We ran r2SCAN+rVV10 on the band of the O-H stretch of weakly hydrogen-bonded OH bonded to Si (the higher in wavenumber of 2 such; 2 modes per cell) at the reacting site before the step O-H* + Ir(EtCp)(cod) → O-Ir(cod)* + EtCpH (cod = 1,5-cyclooctadiene) on (101)-oriented alpha-cristobalite SiO$_2$ with 4.9 Q3 Si-OH surface sites per nm² (1.6 nm² cell) (remark: such values missed their lab check in r2SCAN+rVV10; rough for a hydrogen-bonded group) and found that its anharmonic frequency (Morse estimate) is 3582 cm^-1.